Simulation summary

ωB97M(2) with measured sublimation enthalpies predicts that the reaction Rh(EtCp)(cod)(g) + 67/2 N2O(g) → Rh(s) + 15 CO2(g) + 7 H2(g) + 67/2 N2(g) + 7/2 H2O(g) (cod: 1,5-cyclooctadiene) (remark: the same calculation in ωB97M-V missed its lab check) has a ΔH_r at 298 K of -99.51 eV.
ωB97M(2) with measured sublimation enthalpies and rev-vdW-DF2's formation energy of the solid gives the reaction Ti(CH3CH(CH3)O)4(g) + 3 SiH3Cl(g) → TiSi2(s) + SiHCl3(g) + 4 CH3C(CH3)O(g) + 6 H2(g) (remark: the same calculation in ωB97M-V missed its lab check) a ΔH_r at 298 K of 4.22 eV.
ωB97M(2) with measured sublimation enthalpies predicts that the reaction Ru(C2H5)Cp(CO)2(g) + 16 H2O(g) → Ru(s) + 9 CO2(g) + 21 H2(g) (remark: the same calculation in ωB97M-V missed its lab check) has a ΔH_r at 298 K of 5.90 eV.
ωB97M(2) with measured sublimation enthalpies and rev-vdW-DF2's formation energy of the solid predicts that the reaction Ir(acac)3(g) + AlCl3(g) + 12 H2(g) → IrAl(s) + 15/2 C2H4(g) + 3 HCl(g) + 6 H2O(g) (acac: acetylacetonate) (remark: the same calculation in ωB97M-V missed its lab check) has a ΔH_r at 298 K of 2.14 eV.
ωB97M-V with measured sublimation enthalpies and rev-vdW-DF2's formation energy of the solid gives the reaction Ta(N(CH3)2)5(g) + 2 SiCl4(g) + 3/2 H2(g) → TaSi2(s) + 5 HCN(g) + 5 CH4(g) + 8 HCl(g) (remark: this method missed its lab check) a ΔH_r at 298 K of 10.02 eV.
ωB97M(2) with measured sublimation enthalpies gives the reaction Ir(acac)3(g) + 21/2 O2(g) → Ir(s) + 9 CO2(g) + 6 CO(g) + 15/2 H2(g) + 3 H2O(g) (acac: acetylacetonate) (remark: the same calculation in ωB97M-V missed its lab check) a ΔH_r at 298 K of -38.52 eV.
ωB97M-V with measured sublimation enthalpies predicts that the reaction Mo(PhMe)2(g) + 7 N2H4(g) → Mo(s) + 14 HCN(g) + 15 H2(g) (remark: this method missed its lab check) has a ΔH_r at 298 K of 11.14 eV.
ωB97M-V with measured sublimation enthalpies and rev-vdW-DF2's formation energy of the solid gives the reaction W((CH3)3CN)2(N(CH3)2)2(g) + 5 SiH2Cl2(g) → WSi2(s) + 2 CH3C(CH2)CH3(g) + 2 CH3NCH2(g) + 3 SiCl2(g) + 2 H2(g) + 4 HCl(g) + 2 NH3(g) (remark: this method missed its lab check) a ΔH_r at 298 K of 7.96 eV.
ωB97M-V with measured sublimation enthalpies and rev-vdW-DF2's formation energy of the solid gives the reaction Nb(N(CH3)2)5(g) + 2 SiH3N(CH3)2(g) → NbSi2(s) + 7 CH3NCH2(g) + 13/2 H2(g) (remark: this method missed its lab check) a ΔH_r at 298 K of 5.95 eV.
ωB97M-V with measured sublimation enthalpies and rev-vdW-DF2's formation energy of the solid gives the reaction Ni(acac)2(g) + 2 SiH3N(CH3)2(g) → NiSi2(s) + 2 CH3NCH2(g) + 3 C2H2(g) + 4 CO(g) + 8 H2(g) (acac: acetylacetonate) (remark: this method missed its lab check) a ΔH_r at 298 K of 12.00 eV.